compound  symmetry  method  remark  result
tetragonal lead ruthenium tin oxide (PbRu2SnO6)  P4/mmm  r²SCAN  doubtful  net magnetization 0.40 μB/atom
monoclinic Ta-Co-Rh-Cu compound Ta4Co6RhCu  Cm  GGA-PBE  -  electronic DOS in a window of about ±0.4 eV centered on the Fermi energy 1.275 states/eV per atom; DOS spin polarization near EF -8.14 %; highest spin moment of any atom 0.895 μ_B